DFT results

Formula; Symmetry; Functional; Formation enthalpy [eV per atom]
ZnAu2SiTe4; I-4, no. 82; HSE06 hybrid DFT; -0.21
Sr2Ag2Hg2Nb3O10; Cmmm; r²SCAN+rVV10; -2.39
Tb3Au5Zn6 intermetallic; Immm, no. 71; r2SCAN meta-GGA; -0.62
Hf2(O2)F6; Cmmm, no. 65; r²SCAN+rVV10; -3.41
Zn2MnO3 (zinc manganese oxide); Cc, no. 9; r²SCAN+U; -1.78
SrB2O4 (strontium metaborate); Pbcn, no. 60; r2SCAN meta-GGA; -2.92
LiTaW3N6; P6322; r2SCAN meta-GGA; -0.96
Mg8ZnN6 (magnesium zinc nitride); P63/mcm, no. 193; HSE06 hybrid DFT; -0.65
InO(NO3); P2/c, no. 13; r²SCAN+rVV10; -0.91
Fe8GeTe7; P4mm, no. 99; r2SCAN meta-GGA; -0.04
Au3In2Ga intermetallic; Cmcm, no. 63; r2SCAN meta-GGA; -0.25
Ti3Nb3W2O16 (titanium niobium tungsten oxide); P-1, no. 2; rev-vdW-DF2; -2.69